Computed values

## monoclinic copper tin niobium sulfide CuSnNbS5 (P21/m)
r2SCAN+rVV10 results
theoretical bandgap energy: 0.40 eV

## cubic strontium lutetium rhenium hydride SrLuReH6 (F-43m)
DD-r2SCANH with spin-orbit coupling results
theoretical bandgap energy: 3.40 eV

## tetragonal thallium lanthanum molybdenum oxide TlLaMo2O8 (I-4)
hybrid DFT (HSE06) results
theoretical bandgap energy: 3.05 eV

## cubic zinc telluride (F-43m)
DD-RSH-CAM with spin-orbit coupling results
theoretical bandgap energy: 2.50 eV
lab value: band gap 2.28 eV (298 K)

## rhombohedral barium zirconium tin oxide BaZr2SnO6 (R3m)
hybrid DFT (HSE06) results
theoretical bandgap energy: 3.91 eV

## tetragonal Zr3Re2 intermetallic (I4/mmm)
DFT (r2SCAN) results
theoretical bandgap energy: 0.00 eV

## Ba2PdTiO6 (Fm-3m)
hybrid DFT (HSE06) results
theoretical bandgap energy: 2.18 eV

## NbO2Cl (P21/m)
hybrid DFT (HSE06) results
theoretical bandgap energy: 3.90 eV